First-principles data

monoclinic Cd<sub>2</sub>PdRb<sub>2</sub>Cl<sub>8</sub> [C2/m] by r2SCAN+D3(BJ)-ATM -> ω<sub>max</sub>(Γ) of the simulation cell 340.6 cm⁻¹
orthorhombic Mo<sub>3</sub>Ta [Immm] by EAM (force field) -> ω<sub>max</sub>(Γ) of the simulation cell 260.2 cm⁻¹
rhombohedral YOF [R-3m] by r2SCAN -> ω<sub>max</sub>(Γ) of the simulation cell 570.5 cm⁻¹
orthorhombic GaAlFe [Fdd2] by LDA -> ω<sub>max</sub>(Γ) of the simulation cell 427.8 cm⁻¹, E<sub>mix</sub> (ref. FeAl<sub>2</sub> and FeGa<sub>2</sub>, both Fddd) -14.16 meV atom⁻¹